Calculated properties

Q: What does DFT-r2SCAN give for Sr$_3$La$_8$Al$_{16}$Th$_5$O$_{48}$(110) surface (space group I$\bar{4}$2m, No. 121)?
A: The surface formation energy is 1.5 J m-2.

Task: estimate the DFT-r2SCAN result for TcSb$_2$ (space group Pnnm, No. 58).
Answer: shear modulus μ 68 GPa and modulus of elasticity 170 GPa

Task: estimate the DD-RSH-CAM with spin-orbit coupling result for Sc$_2$IF$_5$ (space group Cmmm, No. 65).
Answer: computed band gap 5.9 eV

Q: What does DFT-r2SCAN give for ZnInSnN$_3$ (space group Pnnm, No. 58)?
A: The net spin moment is 0.0 μB/atom.

Q: What does DFT-r2SCAN give for Th$_4$RhSn$_4$ (space group P$\bar{4}$3m, No. 215)?
A: The incompressibility is 77 GPa.

Task: estimate the DFT-HSE06 result for barium tetragermanate (space group P$\bar{6}$c2, No. 188).
Answer: computed band gap 4.9 eV

Task: estimate the DFT-r2SCAN result for Hf2Zr2NbC4N (space group C2/m).
Answer: E$_f$ -1.2 eV atom⁻¹

Task: estimate the DFT-r2SCAN result for LiBaTeF (space group P4/nmm, No. 129).
Answer: net spin moment 0.0 μB/atom

Q: What does DFT-r2SCAN give for LaNi$_2$Al$_3$(10$\bar{1}$0) surface (space group P6/mmm, No. 191) (spin-restricted)?
A: The surface formation energy is 1.3 J m-2.

Q: What does r2SCAN+rVV10 give for Sc$_2$CuSi (space group Amm2, No. 38)?
A: The crystallographic density D$_x$ is 4.16 g/cm3, the decomposition energy ΔE$_d$ (compound minus competing phases) is 43 meV atom⁻¹, the crystal binding energy relative to isolated atoms is 4.92 eV atom⁻¹ and the N(E$_F$) is 0.50 per eV per atom.

Q: What does DFT-HSE06 give for double perovskite barium indium niobate?
A: The E$_f$ is -2.7 eV atom⁻¹.

Task: estimate the DFT-HSE06 result for BiInSe$_3$ (space group R3m, No. 160).
Answer: volume per atom 29 Å³/atom

Task: estimate the DFT-r2SCAN result for phenakite-type LiZnAsO$_4$.
Answer: volume per atom 13 Å³/atom

Task: estimate the the study of doping limits (r2SCAN, against HSE06's band edges) result for Au$_2$ScInO$_4$ (space group P$\bar{3}$m1, No. 164).
Answer: p-type doping limit relative to the valence band maximum -0.82 eV and E$_{CBM}$ − E$_{pin}$ for n-type doping 0.25 eV

Task: estimate the DFT-r2SCAN result for a (101̄1)-oriented surface of hexagonal PbPd₂Sm (space group P6₃/mmc, no. 194).
Answer: work function Φ 3.3 eV

Q: What does DFT-r2SCAN give for La$_2$Co$_{14}$B (space group P4$_2$/mnm, No. 136)?
A: The E$_f$ is 0.0 eV atom⁻¹.

Task: estimate the DFT-r2SCAN result for HoCoSi (space group Pnma, No. 62) (remark: 4f moments left out).
Answer: highest magnetic moment on any atom 0.99 μ_B, saturation magnetic polarisation J$_s$ 0.00 T, magnitude of the spin polarization at the Fermi level 0.00 % and energy gain of the FM state over the most stable alternative spin configuration -29 meV per magnetic atom

Q: What does DFT-r2SCAN give for Ni$_3$Pt$_7$ (space group R$\bar{3}$m, No. 166)?
A: The E$_f$ is -0.1 eV atom⁻¹.
Experiment gives Pt0.7Ni0.3 (alloy, Fm-3m) a formation enthalpy of -7.238 kJ/mol (298 K, solid solution, from solid Pt and Ni).

Q: What does DFT-r2SCAN give for CaPt$_3$O$_4$ (space group Pm$\bar{3}$n, No. 223)?
A: The elongation of the equilibrium morphology is 1, the equilibrium morphology flatness is 1, the weighted surface energy γ̄ (Wulff shape) is 1.32 J m-2, the ΔE$_f$ (5 nm particle) is -1.112 eV atom⁻¹ and the Wulff shape sphericity Ψ is 0.96.

Q: What does DFT-r2SCAN give for lithium carbodiimide (space group I4/mmm, No. 139)?
A: The crystallographic density D$_x$ is 1.54 g/cm3, the decomposition energy ΔE$_d$ (compound minus competing phases) is -366 meV atom⁻¹ and the crystal binding energy relative to isolated atoms is 4.83 eV atom⁻¹.
Experimentally, it has a density of 1.51 g/cm³ (tetragonal).

Task: estimate the r2SCANh result for ZnAlBO4 (space group Pnma).
Answer: computed lowest direct bandgap 6.08 eV, crystallographic density D$_x$ 4.56 g/cm3 and decomposition energy ΔE$_d$ (compound minus competing phases) 40 meV atom⁻¹

Q: What does r2SCAN, against HSE06's band edges give for interstitial H in HgZn3O4 (space group Pmn21)?
A: The formation energy of interstitial H⁺ with the Fermi level at the valence band maximum is -1.11 eV.

Q: What does r2SCAN+rVV10 give for La$_2$IrSi$_3$ (space group Fddd, No. 70)?
A: The E$_f$ is -1.0 eV atom⁻¹.

Task: estimate the r2SCAN+U result for KAg$_{23}$Ni$_7$InF$_{48}$ (space group P$\bar{1}$, No. 2).
Answer: highest magnetic moment on any atom 1.68 μ_B, saturation magnetic polarisation J$_s$ 0.07 T, magnitude of the spin polarization at the Fermi level 92 % and energy gain of the FM state over the most stable alternative spin configuration 12 meV per magnetic atom

Q: What does r2SCAN+rVV10 give for the (114) surface of Ra6AgS5 (space group P21/m)?
A: The surface formation energy is 0.4 J m-2.

Task: estimate the DFT-r2SCAN result for Mn$_2$GaB$_2$(010) surface (space group Cmmm, No. 65).
Answer: surface formation energy 1.5 J m-2

Q: What does DFT-r2SCAN give for the (100) surface of κ-Co3AlC (space group Pm-3m)?
A: The surface formation energy is 2.0 J m-2.

Task: estimate the r2SCAN+rVV10 result for In$_2$SnS$_4$(001) surface (space group Pnma, No. 62).
Answer: ionization potential 5.8 eV

Task: estimate the r2SCAN+rVV10 result for In$_2$SiSe$_4$ (space group I222, No. 23).
Answer: computed lowest direct bandgap 1.87 eV

Q: What does DFT-HSE06 give for Sc$_6$Sn$_7$Cl$_{32}$ (space group P$\bar{3}$, No. 147)?
A: The computed band gap is 3.4 eV.

Q: What does DFT-r2SCAN give for Sr$_3$Ga$_3$Ge$_2$TaO$_{14}$ (space group P321, No. 150)?
A: The net spin moment is 0.0 μB/atom.

Task: estimate the DFT-r2SCAN result for Sr3Nb4O12 (space group Pmma).
Answer: shear modulus μ 95 GPa and modulus of elasticity 242 GPa